| Compound | Case | Theory | Remark | ²⁹Si A-tensor principal component of least magnitude [MHz] | Intermediate-magnitude principal value of the ²⁹Si hyperfine tensor [MHz] | Largest-magnitude principal value of the ²⁹Si hyperfine tensor [MHz] |
|---|---|---|---|---|---|---|
| diamond cubic Si | B<sub>Si</sub>-Co<sub>i</sub> pair, charge 0, spin 1, about C3v symmetry, nucleus: Si with 4 Si at 2.36 to 2.41 Å and 1 Co at 2.44 Å, 2.44 Å from the atom with the most spin, mean of 3 alike | hybrid DFT (HSE06) | the isotropic part lacks core polarization | -5.14 | -7.43 | -8.92 |